Simulation summary

## Al(N(CH3)2)2I adsorbed on the Al/Sc-terminated Al3Sc(111) surface
rev-vdW-DF2 results
remark: some starts fell apart, so it may be short-lived
intramolecular Al–I bond length of the adsorbed species: 2.57 Å

## Al(C2H5)I adsorbed on Al-terminated Al3Ta(110)
rev-vdW-DF2 results
intramolecular Al–I bond length of the adsorbed species: 2.77 Å